crystal & space group & system & theory & remark & result \\
\hline
zircon-type ZrSiO$_{4}$ & - & defect pair of a F-on-O substitution and a La-on-Zr substitution & PBE0 & F_O–La_Zr(-2) has rearranged away from the named sites; the host may rearrange around F_O–La_Zr(-2); the host may rearrange around F_O(-1) & binding energy (positive if they attract) (F_O(-1) + La_Zr(-1) → F_O–La_Zr(-2)) 0.02 eV \\
HfZrO4 & Pc & Sc on Hf's site next to Si on Hf's site, an ordered alloy & HSE & some electrons of Sc_Hf–Si_Hf(-2) may be the host's own & binding energy (positive if they attract) (Sc_Hf(-1) + Si_Hf(-1) → Sc_Hf–Si_Hf(-2)) 0.05 eV \\
4H-silicon carbide & - & defect pair of a Cl-on-C substitution and a P-on-C substitution & r²SCAN & Cl_C–P_C(+4) may not be converged & binding energy (positive if they attract) (Cl_C(+3) + P_C(+1) → Cl_C–P_C(+4)) -1.29 eV \\
m-hafnia & - & defect pair of a La-on-Hf substitution and a Sc-on-Hf substitution & PBE0 & - & binding energy (positive if they attract) (La_Hf(-1) + Sc_Hf(-1) → La_Hf–Sc_Hf(-2)) -0.11 eV \\
corundum (aluminum oxide) & - & defect pair of a Cl-on-O substitution and a vacancy on the Al sublattice & PBE0 & Cl_O–v_Al can rearrange into a lower defect; v_Al can rearrange into a lower defect & binding energy (positive if they attract) (Cl_O(+1) + v_Al(0) → Cl_O–v_Al(+1)) 2.96 eV; binding energy (positive if they attract) (Cl_O(+1) + v_Al(-1) → Cl_O–v_Al(0)) 3.16 eV; binding energy (positive if they attract) (Cl_O(+1) + v_Al(-2) → Cl_O–v_Al(-1)) 3.11 eV; binding energy (positive if they attract) (Cl_O(+1) + v_Al(-3) → Cl_O–v_Al(-2)) 2.93 eV \\
Si2N2O & Cmc21 & O on N's site next to a vacancy of Si & HSE & O_N–v_Si can rearrange into a lower defect; v_Si can rearrange into a lower defect & binding energy (positive if they attract) (between neutral defects) 5.07 eV \\
β-gallium(III) oxide & - & defect pair of a Be-on-Ga substitution and a Fe-on-Ga substitution & HSE & - & binding energy (positive if they attract) (Be_Ga(0) + Fe_Ga(+1) → Be_Ga–Fe_Ga(+1)) 0.37 eV; binding energy (positive if they attract) (Be_Ga(0) + Fe_Ga(0) → Be_Ga–Fe_Ga(0)) 0.17 eV; binding energy (positive if they attract) (Be_Ga(-1) + Fe_Ga(0) → Be_Ga–Fe_Ga(-1)) 0.06 eV; binding energy (positive if they attract) (Be_Ga(-1) + Fe_Ga(-1) → Be_Ga–Fe_Ga(-2)) -0.30 eV \\
low quartz (silica) & - & defect pair of a N-on-O substitution and the Li interstitial & HSE & the host may rearrange around N_O–Li_i(-2); some electrons of N_O–Li_i(-2) may be the host's own; the host may rearrange around Li_i(-1) & binding energy (positive if they attract) (Fermi level at the conduction band's bottom) -0.11 eV \\
wurtzite gallium nitride & - & defect pair of a Li-on-Ga substitution and a Zn-on-Ga substitution & HSE & the host may rearrange around Li_Ga–Zn_Ga(0) & binding energy (positive if they attract) (between neutral defects) 0.96 eV \\
beta-silicon nitride & #176 & defect pair of a Mg-on-Si substitution and an O-on-N substitution & HSE & - & binding energy (positive if they attract) (Fermi level at the valence band's top) 1.24 eV; binding energy (positive if they attract) (Fermi level at mid-gap) 2.61 eV \\
zinc-blende Si$_{0.5}$Ge$_{0.5}$ & - & defect pair of a B-on-Si substitution and the F interstitial, an ordered alloy & HSE & B_Si–F_i can rearrange into a lower defect; B_Si(-1) can rearrange into a lower defect; F_i can rearrange into a lower defect & binding energy (positive if they attract) (Fermi level at the conduction band's bottom) -0.52 eV \\
hexagonal lanthana & - & defect pair of a Sr-on-La substitution and a Sr-on-La substitution & HSE & - & binding energy (positive if they attract) (Sr_La(-1) + Sr_La(-1) → Sr_La–Sr_La(-2)) -0.09 eV \\